r²SCAN run on orthorhombic YAu2 [Cmcm, no. 63] finished: electrons per atom (filled shells, Y 4d) = 2.1, band centre from the Fermi level (filled shells, Y 4d) = -2.95 eV, electrons per atom (filled shells, Au 5d) = 9.6, band centre from the Fermi level (filled shells, Au 5d) = -4.89 eV
r²SCAN run on triclinic Co2Ni4Rh3 [P-1, no. 2] finished: electrons per atom (filled shells, Co 3d) = 7.6, band centre from the Fermi level (filled shells, Co 3d) = -2.88 eV, electrons per atom (filled shells, Ni 3d) = 8.8, band centre from the Fermi level (filled shells, Ni 3d) = -2.28 eV, electrons per atom (filled shells, Rh 4d) = 8.3, band centre from the Fermi level (filled shells, Rh 4d) = -3.21 eV
r²SCAN run on tetragonal CoNi15Ge4 [P4/mmm, no. 123] finished: electrons per atom (filled shells, Ge 4p) = 3.1, band centre from the Fermi level (filled shells, Ge 4p) = -5.02 eV
r2SCAN+U run on tetragonal Am2ZrTiO6 [I4/m, no. 87] finished: electrons per atom (filled shells, Am 6d) = 0.9, band centre from the Fermi level (filled shells, Am 6d) = -5.79 eV, electrons per atom (filled shells, Am 5f) = 6.8, band centre from the Fermi level (filled shells, Am 5f) = -0.39 eV, electrons per atom (filled shells, Zr 4d) = 1.8, band centre from the Fermi level (filled shells, Zr 4d) = -6.36 eV
r²SCAN run on hexagonal Ti4C3As [P6_3/mmc, no. 194] finished: electrons per atom (filled shells, As 4p) = 3.7, band centre from the Fermi level (filled shells, As 4p) = -3.68 eV
r²SCAN run on orthorhombic Hf3TaNi2 [Fmm2, no. 42] finished: electrons per atom (filled shells, Hf 5d) = 3.1, band centre from the Fermi level (filled shells, Hf 5d) = -1.96 eV, electrons per atom (filled shells, Ta 5d) = 4.0, band centre from the Fermi level (filled shells, Ta 5d) = -1.76 eV, electrons per atom (filled shells, Ni 3d) = 8.8, band centre from the Fermi level (filled shells, Ni 3d) = -2.59 eV
r²SCAN run on Y6C2NS3 [C2/m] finished: electrons per atom (filled shells, Y 4d) = 1.7, band centre from the Fermi level (filled shells, Y 4d) = -3.29 eV, electrons per atom (filled shells, C 2p) = 3.4, band centre from the Fermi level (filled shells, C 2p) = -1.98 eV, electrons per atom (filled shells, N 2p) = 4.2, band centre from the Fermi level (filled shells, N 2p) = -3.46 eV
r2SCAN+U run on monoclinic VP2O7 [P2_1/c, no. 14] finished: electrons per atom (filled shells, V 3d) = 2.9, band centre from the valence band top (filled shells, V 3d) = -3.79 eV, electrons per atom (filled shells, P 3p) = 1.1, band centre from the valence band top (filled shells, P 3p) = -6.41 eV, electrons per atom (filled shells, O 2p) = 5.0, band centre from the valence band top (filled shells, O 2p) = -4.04 eV
r2SCAN+U run on triclinic SrCeEuNbO6 [P-1, no. 2] finished: electrons per atom (filled shells, Ce 5d) = 1.2, band centre from the valence band top (filled shells, Ce 5d) = -5.62 eV, electrons per atom (filled shells, Ce 4f) = 1.2, band centre from the valence band top (filled shells, Ce 4f) = -0.90 eV, electrons per atom (filled shells, Eu 5d) = 0.8, band centre from the valence band top (filled shells, Eu 5d) = -5.34 eV
r²SCAN run on cubic Fr2TlYF6 [Fm-3m, no. 225] finished: electrons per atom (filled shells, Tl 6s) = 1.9, band centre from the valence band top (filled shells, Tl 6s) = -1.92 eV, electrons per atom (filled shells, Tl 6p) = 0.5, band centre from the valence band top (filled shells, Tl 6p) = -3.65 eV, electrons per atom (filled shells, Y 4d) = 1.1, band centre from the valence band top (filled shells, Y 4d) = -3.26 eV
r2SCAN+rVV10 run on cubic Fr2TlGaCl6 [Fm-3m, no. 225] finished: electrons per atom (filled shells, Tl 6s) = 1.9, band centre from the valence band top (filled shells, Tl 6s) = -3.08 eV, electrons per atom (filled shells, Tl 6p) = 0.9, electrons per atom (filled shells, Ga 4s) = 0.9, band centre from the valence band top (filled shells, Ga 4s) = -7.84 eV, electrons per atom (filled shells, Ga 4p) = 1.6
r2SCAN+rVV10 run on triclinic C14H17F2NO4 [P-1, no. 2] finished: electrons per atom (filled shells, N 2p) = 3.3, band centre from the valence band top (filled shells, N 2p) = -5.97 eV, electrons per atom (filled shells, F 2p) = 5.3, band centre from the valence band top (filled shells, F 2p) = -5.68 eV
r²SCAN run on Ti3Pd2In3 [Immm] finished: electrons per atom (filled shells, In 5p) = 2.5, band centre from the Fermi level (filled shells, In 5p) = -3.12 eV
r2SCAN+U run on monoclinic CsCrUO6 [P2_1/c, no. 14] finished: electrons per atom (filled shells, Cs 5p) = 6.0, band centre from the valence band top (filled shells, Cs 5p) = -6.65 eV, electrons per atom (filled shells, Cr 3d) = 3.9, band centre from the valence band top (filled shells, Cr 3d) = -3.97 eV, electrons per atom (filled shells, U 6d) = 1.7, band centre from the valence band top (filled shells, U 6d) = -3.83 eV
r2SCAN+rVV10 run on rhombohedral CaLaPS [R3m, no. 160] finished: electrons per atom (filled shells, La 5d) = 1.9, electrons per atom (filled shells, La 4f) = 0.2, band centre from the valence band top (filled shells, La 4f) = -1.00 eV, electrons per atom (filled shells, P 3p) = 4.3, band centre from the valence band top (filled shells, P 3p) = -0.80 eV, electrons per atom (filled shells, S 3p) = 5.0
r2SCAN+U run on trigonal TlAgPuCl6 [P-31c, no. 163] finished: electrons per atom (filled shells, Tl 6s) = 1.9, band centre from the valence band top (filled shells, Tl 6s) = -3.36 eV, electrons per atom (filled shells, Tl 6p) = 0.6, electrons per atom (filled shells, Ag 4d) = 9.9, band centre from the valence band top (filled shells, Ag 4d) = -1.58 eV, electrons per atom (filled shells, Pu 6d) = 2.2